First-principles data

CGeSi₂ (P3m1, trigonal), +0.8% strain applied along the [112̄0] axis / DFT (PBEsol) / density of states within about 0.2 eV of the Fermi level 0.192 states/eV per atom / uniaxial stress, positive in tension 0.697 GPa
NiO₄Zn (Amm2, orthorhombic) / DFT-LDA / density of states within about 0.2 eV of the Fermi level 0.449 states/eV per atom